First-principles data

When Li2 Na1 Nb1 Se4 (space group P-1, triclinic) is calculated with r2SCAN+rVV10, an upper bound, the E_nonpolar − E_polar is 0.0 meV per atom and the polarisation reversal barrier is 0.0 meV per atom.
We ran vdW-DF-cx on BiBr2F (space group Immm) and found that its E_nonpolar − E_polar is 0.0 meV per atom and its polarisation reversal barrier is 0.0 meV per atom.
When Hg1 Rb6 Se4 (space group P63mc, hexagonal) is calculated with r2SCAN+rVV10, an upper bound, the E_nonpolar − E_polar is 34.5 meV per atom and the polarisation reversal barrier is 34.5 meV per atom.
We ran r2SCAN+U, an upper bound on Mn1 Ni1 O6 Sc2 (space group R3, rhombohedral) and found that its E_nonpolar − E_polar is 57.0 meV per atom and its polarisation reversal barrier is 116.6 meV per atom.
We ran r2SCAN+U on Br2 F4 K2 Mn1 (space group C2/m, monoclinic) and found that its E_nonpolar − E_polar is 0.0 meV per atom and its polarisation reversal barrier is 0.0 meV per atom.
We ran r2SCAN, an upper bound on Li3AlF6 (space group Pna21) and found that its E_nonpolar − E_polar is 10.5 meV per atom and its polarisation reversal barrier is 10.5 meV per atom.
We ran DFT (r2SCAN) on H2 Mg1 O4 Ti1 (space group Pm, monoclinic) and found that its E_nonpolar − E_polar is 58.5 meV per atom and its polarisation reversal barrier is 58.5 meV per atom.